Calculated properties

Within r2SCAN, an O atom (bonded to 1 In and 3 Zn; 2.99 Å from the defect) at interstitial H (charge -1; as a hydroxyl; nearest metals Zn at 2.4 Å, Zn at 2.5 Å, Zn at 2.8 Å, Zn at 2.8 Å and Zn at 2.8 Å) in amorphous indium zinc oxide with an atomic In:Zn ratio of 1:1 (remark: such values missed their lab check; a learned potential made the glass; it may ionize in a larger cell; metals trap two of the electrons, and in HSE06 such forms are almost never as stable as charge +1) is found to have a C_Q (e²qQ/h) of ¹⁷O of -2.57 MHz and a η<sub>Q</sub> of 0.86. the aqueous cleavage of the Zn-O bond of Zn(OH)(H2O)2-OZn(OH)(H2O)2 (a cluster model of an oxide of In, Ga, Zn or Sn, such as IGZO or ITO) by two HF (3 further explicit waters, etchant at 1 mol/L, its parts already together, an alternative to the lowest path found, a path on which the metal first binds the new group) was studied in LC-ωPBE-D3(BJ)/SMD//B3LYP-D4 (remark: this method missed its lab check; the metal has fewer neighbors than in many solids, so may react far more easily than its film; the metal may hold too few waters; ωB97M-V's barriers on metals are below measured ones; forms with a further bridge, which can be much lower, were left out), where its ΔG‡(25 °C, largest rise from reactants or any earlier minimum) equals 33.4 kJ/mol. Within r2SCAN, cleavage through a sheet of C on N sites in the (10-10) plane of AlN (P63mc) (wurtzite structure, 1.62 C per nm² or 1 per 4 primitive cells of the plane, neutral cell, cut between atomic planes 1.79 Å apart, with Al and N outermost on both sides, with C in the crystal before cleaving) is found to have a q<sub>Bader</sub>(C) of -2.44 e, a closest C-Al contact of 1.934 Å, a local magnetic moment on C of 0.35 Bohr magnetons and a dilation normal to the plane of the sheet of 0.05 Å. Within r2SCAN on r2SCAN+rVV10 geometries, the reaction Mg-O + NH3 → Mg-NH2 + H-O of one molecule with one Mg-O bond in amorphous phase of MgSiO<sub>3</sub> (at one 2.19 Å bond picked as typical, with the attacked Mg bonded to 6 O, and the leaving O to 1 Si and 3 Mg at angles of 90°, 90° and 99° to the bond) (remark: barely checked against measurements; a learned potential made the glass; other bonds change too; probably about 0.2 eV too low, to judge by coupled cluster on molecules; the search is unsure in glasses with a metal; leaves out any barrier to the bond's final parting; a higher saddle may lie on the way) is found to have a transition-state energy relative to the gas-phase molecule and pristine glass of 2.21 eV. the gas-phase dissociative electron attachment e⁻ + Sc(OH)(OiPr)2 → Sc(OiPr)2 + OH⁻ was studied in B2GP-PLYP-D3(BJ)//ωB97X-D3(BJ) (remark: not checked against measurements), where its thermodynamic threshold energy at 0 K equals 3.68 eV. Hf on Al's site next to interstitial H in theta-Al2O3 (C2/m) (charge -2, Cs symmetry, local vibrational mode: the 3rd highest of 3) was studied in PBEsol at r2SCAN's lattice, where its ω<sub>harm</sub> (100-site cell, 1 k-point) equals 1230 cm⁻¹. Within LAK ΔSCF on r2SCAN geometries, a Ga atom (neighbours O at 1.81, 1.85 and 1.93 Å; H at 1.66 Å; nearest metal In at 3.16 Å; 1.66 Å from the defect) at an O vacancy holding one H (charge +1; as H on metal; the missing O was bonded to 2 In, 1 Ga and 1 Zn; nearest metals Ga at 1.9 Å, Zn at 2.1 Å, In at 2.3 Å, In at 2.7 Å and In at 3.2 Å) in amorphous In-Ga-Zn-O (In:Ga:Zn = 3:2:1) (remark: not checked against measurements; a learned potential made the glass; without the cell's charged background, about 0.2 eV higher per unit of positive charge) is found to have a ΔE<sub>B</sub>(Ga 2p) with respect to the pristine-film Ga average of 0.24 eV. Within r2SCAN, O vacancy decorated with 2 F atoms near the (001) interface of monoclinic HfO<sub>2</sub> on amorphous SiO<sub>2</sub> (5.9 Å into the monoclinic HfO2 from interface 1) (remark: one site in one model; its depth differs with its charge; not checked against measurements) is found to have an E<sub>bind</sub>(2 F) referenced to free atoms, positive for binding, q = +1 for both initial and final states of 9.42 eV, an E<sub>bind</sub>(2 F) referenced to free atoms, positive for binding, q = 0 for both initial and final states of 12.08 eV, an E<sub>bind</sub>(2 F) referenced to free atoms, positive for binding, q = -1 for both initial and final states of 11.89 eV, an E<sub>bind</sub>(2 F) referenced to free atoms, positive for binding, q = -2 for both initial and final states of 11.84 eV, a binding energy (positive if bound) relative to 2 free F atoms (Fermi level at the VBM of monoclinic HfO2) of 6.61 eV and a binding energy (positive if bound) relative to 2 free F atoms (Fermi level at mid-gap of monoclinic HfO2) of 10.53 eV. Within HSE06, a silver-for-magnesium substitution in cubic MgO (Fm-3m) (net spin 2 μB at charge +1 and 1 μB at charge 0) is found to have a configuration-coordinate difference ΔQ between the q = +1 and q = 0 equilibrium geometries of 1.31 amu^½ Å and a largest single-atom relaxation between charge states +1 and 0 of 0.16 Å. Within HSE06 ΔSCF on r2SCAN+rVV10 geometries, an N atom (in a molecule with no bond to the surface; bonded to H and 2 C) of intact adsorbed imidazole on Si(100)-(2×1), with one OH and one H on each dimer, and every OH on the same side of the row (coverage 0.85 per nm²) (remark: not checked against measurements; the surface is metastable, as it has a lower form) is found to have a core-level N 1s binding-energy shift (relative to N bonded to H and 2 C in gaseous imidazole) of -0.55 eV. N on O's site near the interface of amorphous HfO2 on amorphous In3GaZn2O8 (2.6 Å into the amorphous In3GaZn2O8 from interface 1, at a site bonded to 3 In + 1 Zn) was studied in HSE06 (remark: one site in one model; this method missed its lab check), where its isotropic HFCC (14N) of the atom with the largest spin population, charge state +2 equals 30.2 MHz. The etch step *SnF2 + HCl(g) → *SnF2-Cl + H (on 1 O) (HCl splitting its H-Cl bond) on fluorinated rutile SnO<sub>2</sub>(110) with 4.7 terminal and 4.7 bridging F per nm² (at a site with one Sn that starts bonded to O at 2.02, O at 2.02, O at 2.03, O at 2.03, F at 2.08 and F at 2.08 Å, 1.29 nm² cell) was studied in transition-state theory on HSE06-D3(BJ)//r2SCAN+rVV10 (remark: not checked against measurements; may be too low, as electrons may enter the slab's coarsely sampled conduction band; sensitive to the slab's thickness), where its log10 of the rate constant in s⁻¹ for reaction from the adsorbed state at 25 °C equals -12.4, its log10 of the rate constant in s⁻¹ for reaction from the adsorbed state at 250 °C equals -2.6 and its log10 of the rate constant in s⁻¹ for reaction from the adsorbed state at 600 °C equals 2.5. SiH<sub>2</sub>Cl adsorbed on the CH<sub>3</sub>-precovered Si-terminated TaSi<sub>2</sub>(10-12) surface (7.9 CH<sub>3</sub>/nm²) (1.53 nm² cell) was studied in optB88-vdW//rev-vdW-DF2 (remark: the same calculation in rev-vdW-DF2 missed its lab check on clean surfaces; the surface itself rearranges; the layer has a lower arrangement that the search missed), where its formation energy E<sub>f</sub> with respect to gaseous SiH<sub>4</sub>, HCl and H<sub>2</sub> equals -1.37 eV and its adsorption energy difference from the bare surface (positive if weaker) equals 0.21 eV. sphalerite-structure AlN:(Be,Hf) with 25 at.% Be and 25 at.% Hf relative to all cations (stress-free, one quasi-random Al24Be12Hf12N48 cell) was studied in r2SCAN+rVV10 (remark: not checked against measurements), where its unit-cell parameter a equals 4.427 Å. Within HSE06, Al on Si's site with added H near the interface of nitrided SiO2 on the polar faces of 4H-SiC (5.8 Å into the 4H-SiC from interface 1, the Si face, (0001), of 4H-SiC against nitrided SiO2) (remark: one site in one model) is found to have a net spin polarization N↑ − N↓ in charge state -2 of 0.00 Bohr magnetons. W on Ge's site in rutile GeO2 (P42/mnm) (charge +1, spin 1/2, about D2h symmetry, nucleus: Ge with 6 O at 1.87 to 1.94 Å, 3.47 Å from the atom with the most spin, mean of 4 alike) was studied in HSE06 (remark: the isotropic part lacks core polarization), where its ⁷³Ge hyperfine principal value A<sub>1</sub> (ordered by increasing magnitude) equals -10.9 MHz, its ⁷³Ge principal hyperfine coupling constant of intermediate magnitude equals -11.0 MHz and its germanium-73 hyperfine interaction along the principal axis of strongest coupling equals -12.2 MHz. Within rev-vdW-DF2, decomposition of adsorbed cyclic CCCH<sub>2</sub>CHCHCHCHCH into adsorbed cyclic CCCH<sub>2</sub>CCHCHCHCH plus adsorbed H on θ-CuAl<sub>2</sub>(101) with Al/Cu termination is found to have a d<sub>TS</sub>(C-H), breaking bond of 1.74 Å, a ν‡ (magnitude of the imaginary frequency, fixed slab) of 1118 cm⁻¹, a transition-state net Bader charge of the adsorbate of -2.11 e and a ZPE difference between transition state and initial state of -0.21 eV. An O atom (bonded to 2 In and 1 Ga; 2.76 Å from the defect) at interstitial H (charge -1; as a hydroxyl; nearest metals Ga at 2.3 Å, Ga at 2.6 Å, In at 2.6 Å, Ga at 2.7 Å and In at 2.7 Å) in amorphous indium gallium oxide with an atomic In:Ga ratio of 1:1 was studied in HSE06 on r2SCAN geometries (remark: such values missed their lab check; a learned potential made the glass; metals trap two of the electrons, and in HSE06 such forms are almost never as stable as charge +1; includes a lasting rearrangement of the glass), where its C_Q (e²qQ/h) of ¹⁷O equals 6.14 MHz. Within PBEsol, Y:HfO<sub>2</sub> in the antipolar Pbca phase, 6.25 cation% Y, with compensating V_O on 1.56% of O sites (clamped to the polar phase's (111) plane at +3% biaxial strain, in its own lowest orientation, one quasi-random Hf30Y2O63 cell) (remark: not checked against measurements) is found to have an energy relative to the polar orthorhombic Pca2_1 film of -2.5 meV per formula unit. The etch step (*O)SiF3 + CH3F(g) → *OCH3 + SiF4(g) (CH3F breaking the last Si-O back bond; once the site has reacted with 2 HF) on SiO<sub>2</sub> (amorphous, F coverage 4.1 nm⁻²) (at the Si that starts bonded to F at 1.56, F at 1.57, F at 1.57 and O at 1.60 Å, whose 1.60 Å bond breaks, 1.45 nm² cell) was studied in HSE06-D3(BJ)//r2SCAN+rVV10 (remark: not checked against measurements; one patch of a glass that a learned potential made; one site of one small amorphous model; the surface is metastable, as it has a lower form), where its adsorption energy E<sub>ads</sub> before reaction (negative = exothermic) equals -0.34 eV, its ΔE (separated reactants → separated products) equals -0.01 eV, its reaction energy from separated reactants to adsorbed products equals 0.00 eV and its desorption energy of the gas-phase product equals -0.01 eV. Within r2SCAN+rVV10, a-Si<sub>2</sub>N<sub>2</sub>O bearing 1.7 NH<sub>2</sub>, 3.4 OH and 3.4 NH nm⁻², after adsorption of 5.1 HCl nm⁻² (1.18 nm² cell) (remark: a rebuilt layer, which a real surface needn't reach; one patch of a glass that a learned potential made; the starting surface has a lower form) is found to have a number of broken back bonds per cell of 2. Within r2SCAN+rVV10, the band of the rock of CH3 bonded to N (mixed with the antisymmetric deformation of CH3 bonded to N; the highest in wavenumber of 3 such; 3 modes per cell) at the reacting site after the step Ge-H* + Hf(NMe2)4 → Ge-Hf(NMe2)3* + HNMe2 on H-terminated Ge(111) (one H per surface Ge atom) (1.2 nm² cell) (remark: the product may have lower forms) is found to have an ω<sub>harm</sub> (intensity-weighted mean) of 1285 cm⁻¹. Within LAK ΔSCF on r2SCAN geometries, a Ti atom (bonded to 2 N at 2.07 Å, 3 O at 2.07 to 2.29 Å and 1 F at 2.22 Å; bonded to the added F; in the electrode's outer plane that the polarization points towards) at F on N's site (1.0 Å into the electrode from the electrode's outer plane that the polarization points towards) in a stack of orthorhombic Hf<sub>0.5</sub>Zr<sub>0.5</sub>O<sub>2</sub> slab between the (111) surfaces of two TiN electrodes, with a further 5.6 O atoms per square nanometre (remark: atoms' shifts narrowly missed their lab check; one small model of the interface; the oxide has a head-to-head domain wall) is found to have a defect-induced shift in the Ti 2p binding energy of the same atom of -0.36 eV. Within r2SCAN, Si substituting for Al at the coincidence interface of RuAl(110) with Ti(0001) (one solute atom per 1.26 nm², matched at 10:18 surface cells, rotated by 5.3°, Ti strained by -2.2% and -4.2%) (remark: this method missed its lab check; an idealized interface, with no sites tried inside the Ti; a lower structure may exist; a lower, rearranged form isn't counted; the conductor would break within itself first) is found to have an effect of solute on work of separation, per solute atom, Rice-Wang (positive = cohesion-enhancing, negative = embrittling), Ti-side fracture surface carrying the solute of 3.09 eV and a Δ(2γ_int), solute on the Ti fracture surface of 0.39 J/m2.